Ni9CuAg2 in C2/m
functional: LDA
total magnetic moment per atom: 0.42 μB per atom

lead magnesium tin sulfide PbMgSnS₃ in P3m1
functional: MACE-MPA-0 (machine-learned potential)
enthalpy of formation: -0.73 eV per atom

ordered HgS₀.₆Se₀.₄ in R3m
functional: PBEsol
remark: doubtful; metallic, and in good metals electrons carry most of the heat; the lattice part leaves out scattering by electrons, so may be too high
phonon thermal conductivity along the c-axis at room temperature: 0.625 W/mK

Ca₂TaNO₃ in Cmcm
functional: r2SCAN
electron effective mass: 0.31 m_e